Computed values

TaSn₂S₅Te, sheet | DFT (PBE) (remark: doubtful) | work function φ 5.36 eV
(11-20)-oriented CoAg surface (P-6m2), 5.3 Å slab | DFT (PBEsol) | specific surface energy 1.35 J m-2
Li₄NH, (001) film, ≈10-Å-thick layer | PBE0@PBE | computed E_gap 2.56 eV
AcH₂ (Fm-3m), V_{H}⁰ center, 48-site supercell | r2SCAN meta-GGA | mean radial displacement of the defect's first coordination shell (positive outward) 0.033 Å | maximum displacement of a host atom from its unrelaxed position 0.033 Å
3R-MoSe₂ | PET-OMat-S+D3(BJ) (machine-learned potential) | average volume per atom 19.7 Å^3/atom
AlCu (P-6m2), Si substituting for Al, 1 in 18 | DFT (PBE) | unit-cell edge length a 2.782 Å | cell parameter along the c axis 4.094 Å | mean dopant-site bond length (CN = 12) 2.680 Å | relative change in mean atomic volume -0.175 %
ordered In₀.₂₅Ga₀.₂₅Al₀.₅P₀.₇₅As₀.₂₅ (Ima2) | DFT (PBEsol) (remark: doubtful: it includes the strain energy of another functional's geometry) | ΔHf -0.39 eV/atom
(110)-oriented Heusler LiAg₂Sn surface, 9.3 Å slab | optB86b-vdW | density of states N(E) averaged over approximately EF ± 0.2 eV 0.289 states/eV per atom
rock-salt YSe (Fm-3m), neutral Y vacancy, 32-atom cell | r2SCAN meta-GGA | mean radial displacement of the defect's first coordination shell (positive outward) -0.035 Å | maximum displacement of a host atom from its unrelaxed position 0.035 Å
ScBiO₂S (P-6m2), Sc_{Bi}⁰ center, 30-atom supercell, elemental reference states | LAK (remark: doubtful: it includes the strain energy of another functional's geometry) | formation energy E_f -6.11 eV
(100)-oriented In₃As₂Sb surface (Imm2), 6.7 Å slab | DFT (PBE) | specific surface energy 0.43 J m-2
In4GaAlP6 (Cm) | LAK | computed E_gap 1.73 eV
rhombohedral K1 O3 Rb1 Sn2 (R3̄m), neutral K on the Rb site, pure-element reservoirs, 28-atom supercell | PET-MAD-S 1.6 (machine-learned potential) | formation energy E_f -0.04 eV
(10-10)-oriented SnO₂ surface (P3₁21), 7.6 Å slab | HSE06@PBE | computed E_gap 2.84 eV [experimental value: bulk SnO2 (phase not stated): band gap = 3.6 eV (bulk, approximate)]
Ga3PAsSb (P3m1), (11-20) surface, 4.1 Å film | DFT (PBE) (remark: doubtful: it includes the strain energy of another functional's geometry) | specific surface energy 0.39 J m-2
NbSSe (R3m), P substituting for S, 14.3% P | DFT (PBEsol) | density of states N(E) averaged over approximately EF ± 0.4 eV 0.500 states/eV per atom
ScInNb₂S₄Se₄ (Cm) | vdW-DF-cx | density of states N(E) averaged over approximately EF ± 0.4 eV 0.260 states/eV per atom
HfZrTiN3 (I4mm) | revTPSS (remark: doubtful: it includes the strain energy of another functional's geometry) | ΔHf -1.82 eV/atom
BiSbSeTe₂ (P2₁/m), sheet, 2L | HSE06@PBE | CBM depth below vacuum 4.31 eV
Na2Si2Se5 (Cmcm) | DFT (PBE) | computed largest eigenvalue gap in the neighborhood of the Fermi level 2.639 eV | computed E_LUMO − E_HOMO 2.639 eV
EuMnCoAs₂ (I-4m2) | r2SCAN meta-GGA (remark: doubtful) | density of states N(E) averaged over approximately EF ± 0.2 eV 0.731 states/eV per atom | spin polarization near the Fermi level 0.92 %
ordered Sn₀.₃₇₅Si₀.₁₂₅Ge₀.₅ (P-43m) | PET-OMat-S (machine-learned potential) | mixing energy relative to SiGe and SnGe in the F-43m structure 31.17 meV/atom
MgZnO2 (P3m1), (11-20) surface, 4.9 Å film | PW91 | computed E_gap 2.25 eV [experimental value: Mg0.5Zn0.5O (alloy): band gap = 4.5 eV (film, metastable solid solution)]
PbBr₂ (Pnma), sheet, 2L | rev-vdW-DF2 | average electron effective mass 0.32 m₀
(10-10)-oriented CaMgS₂ surface (R-3m), 5.6 Å slab | DFT-LDA | specific surface energy 1.14 J m-2
InAlGa3Sb5 (Pm) | PET-OMat-S (machine-learned potential) | bulk modulus 41 GPa
PbZr₃O₄F₆ (Fm-3m) | SevenNet-0 (machine-learned potential) | average volume per atom 12.2 Å^3/atom
In2PAs (R-3m), (11-20) surface, 5.9 Å film | DFT-LDA | density of states N(E) averaged over approximately EF ± 0.2 eV 0.799 states/eV per atom
(110)-oriented β-ThCl₄ surface, 17.9 Å slab | r2SCAN meta-GGA | CBM depth below vacuum 4.46 eV
ordered Ba₀.₅Sr₀.₅Al₂Ga₂ (C2/m) | r2SCAN meta-GGA (remark: doubtful: it includes the strain energy of another functional's geometry) | mixing energy relative to BaSrGa₈ and BaSrAl₈ in the C2/m structure -54.84 meV/atom
Zr4Nb2CN5 (P3m1), far pair | r2SCAN meta-GGA | density of states N(E) averaged over approximately EF ± 0.4 eV 0.304 states/eV per atom
(0001)-oriented K₃P surface (P6₃/mmc), 15.2 Å slab | DFT (PBEsol) (remark: doubtful: it includes the strain energy of another functional's geometry) | specific surface energy 0.24 J m-2